Crystal; Symmetry; System; Functional; Remark; Result; lab value
RhNiAl; P3m1, #156; -; PBEsol; -; "theoretical density 8.068 g/cc; average nearest-neighbor distance 2.480 Å; a-axis lattice constant 2.700 Å; c-axis length 12.29 Å; average Rh-site bond length (12 nearest neighbors) 2.660 Å"; -
Hf2NbGa; Cmcm, #63; constrained to the Hf2NbAl lattice; r2SCAN; -; compression modulus 120 GPa; -
CsRb3Cu2Sn2; Pm, #6; -; r2SCAN; -; average volume per atom 39.7 A^3/atom; -
Mn13Co2; C2/m, #12; -; PBEsol+DMFT; -; "maximum dynamically screened moment of a d shell in the paramagnetic state 0.807 Bohr magnetons; largest instantaneous d-shell magnetic moment 2.192 Bohr magnetons; quasiparticle mass renormalization 1.849"; -
B20 chromium monogermanide; P213, #198; -; PBEsol; -; average volume per atom 13.0 A^3/atom; -
IrHgSe4; P2/m, #10; constrained to the IrHgS4 lattice; PBEsol; -; density of states within about 0.2 eV of the Fermi energy 0.423 states/eV per atom; -
C2H6Mg; P21/c; -; LDA; doubtful: it includes the strain energy of another functional's geometry; formation enthalpy -0.16 eV atom⁻¹; -
Au5SnAs2; Immm, #71; -; PBEsol; -; average volume per atom 19.4 A^3/atom; -
MgCd2Hg2Se5; I-4m2, #119; -0.8% isotropic strain within the (001) plane; PBEsol; -; "strain energy Es 0.505 meV atom⁻¹; mean in-plane stress σ∥ (positive = tensile) -0.330 GPa"; -
RbAgHgS2; I-4m2, #119; -; PET-OMAD-S (machine-learned potential); -; formation enthalpy -0.47 eV atom⁻¹; -
platinum pernitride; Pa-3, #205; (001) biaxial strain, ε∥ = +1.6%, ε⊥ = 0; WC; -; effective mass of electrons 0.62 m_e; -
SrCd2As2; P-3m1, #164; +1.6% [0001] uniaxial strain; PBEsol+D3; -; average volume per atom 24.5 A^3/atom; -
B3P2As; P3m1, #156; -; rSCAN; -; calculated E_gap 1.27 eV; -
wolframite-type manganese molybdate; P2/c, #13; -; r2SCAN; not the ground state; "largest single-site spin moment (m_max) 4.391 Bohr magnetons; median of the energy distribution of optical transitions 3.733 eV"; -
MgLa2SiS6; R-3, #148; -; r2SCAN; -; calculated E_gap 1.65 eV; -
gupeiite (triiron silicide); -; -; revTPSS; -; calculated E_gap 0.00 eV; band gap = 0 eV (metallic, no gap)